Q: What does ωB97X-D3(BJ) give for gaseous InMe(PH3)⁻ (doublet, anion of: methyl(phosphine)indium) (remark: more diffuse functions might bind the anion more)?
A: The In-C distance is 2.328 Å, the In-P distance is 2.901 Å and the C-In-P angle is 72 degrees.

Task: estimate the transition-state theory with Eckart tunneling on PW6B95-D3(BJ)//ωB97X-D3(BJ) result for the gas-phase reaction NH3 + SiCl(OSiH3)3 → HCl + Si(NH2)(OSiH3)3 (second reactant: a molecular model of a chloride; surface modeled: silica) (remark: not checked against measurements).
Answer: log10 of the rate constant in cm³ molecule⁻¹ s⁻¹ (100 °C, high-pressure limit) -20.4, log10 of the rate constant in cm³ molecule⁻¹ s⁻¹ (200 °C, high-pressure limit) -19.2, log10 of the rate constant in cm³ molecule⁻¹ s⁻¹ (300 °C, high-pressure limit) -18.4 and log10 of the rate constant in cm³ molecule⁻¹ s⁻¹ (400 °C, high-pressure limit) -17.7

Task: estimate the DFT (r2SCAN) result for a Ga atom (neighbours O at 1.84, 1.85 and 1.89 Å; H at 1.59 Å; nearest metal In at 2.99 Å; 1.59 Å from the defect) at an O vacancy holding one H (charge +1; as H on metal; the missing O was bonded to 3 In and 1 Ga; nearest metals Ga at 1.8 Å, In at 2.3 Å, In at 2.4 Å, In at 2.8 Å and In at 3.7 Å) in amorphous In-Ga oxide (In:Ga = 3:1) (remark: such values missed their lab check; a learned potential made the glass).
Answer: quadrupole coupling C_Q of ⁷¹Ga 21.8 MHz and field-gradient asymmetry η 0.79

Task: estimate the ωB97M-V//ωB97X-D3(BJ) result for the gas-phase dissociation HfCpBr → HfBr + Cp (remark: not checked against measurements; a ground state's spin is unsure; spin-contaminated).
Answer: bond dissociation energy at 0 K 4.68 eV